Calculated properties

compound; symmetry; theory; remark; mixing energy relative to Cs₂TeI₆ and Cs₂TeCl₆ in the Fm3̄m structure [meV per atom]
Cs₂TeI₃Cl₃; Fmm2; r2SCAN; doubtful: the cell and its end members may not have kept one structure; 25.23
Cs₂TeI₄Cl₂; I4/mmm; r2SCAN; doubtful: the cell and its end members may not have kept one structure; 18.30